Calculated properties

compound; case; functional; remark; result
metal-ferroelectric-metal stack of (111)-oriented Pca2_1 Hf0.5Zr0.5O2 and Au(111) electrodes at zero bias; single-domain ordered-alloy film of 6 cation layers, abrupt interfaces, fcc-Au coherently strained to the film, cubic fluorite as the polarization reference; HSE06 band edges on the r2SCAN+rVV10 line-up; "this method missed its lab check; the electrode is strained by up to 7.2%; an electrode reconstructed"; "Φn (P pointing away from the interface) 2.94 eV; φBn at the interface where P points from the film into the electrode 2.58 eV; p-type Schottky barrier with polarisation pointing away from the interface 2.81 eV; Φp (P pointing toward the interface) 3.17 eV"
gas-phase dissociative ionization e⁻ + NEtMe2 → NMe2 + C2H5⁺ + 2 e⁻; parent molecule: ethyldimethylamine; ωB97M-V//ωB97X-D3(BJ); -; thermochemical threshold at 0 K 11.25 eV
hydrogen interstitial (H_i) in a-In-Ga-Zn-O with In:Ga:Zn = 1:2:1; O bonded to In ×1, Ga ×1 and Zn ×1, mean of such sites; r²SCAN; "a learned potential made the glass; not checked against measurements"; ΔE vs the average O site for the +1 charge state -0.21 eV
decomposition CHC* → C2* + H* over MnP-structured RhSi (011), Si termination, axes b < a < c; -; harmonic transition-state theory on RPBE//rev-vdW-DF2; -; "200 °C forward rate constant, log10(k/s⁻¹) -5.4; 300 °C forward rate constant, log10(k/s⁻¹) -2.1; 400 °C forward rate constant, log10(k/s⁻¹) 0.2; lg(k_rev/s⁻¹) at 300 °C, site-normalised, unit coverages 4.2"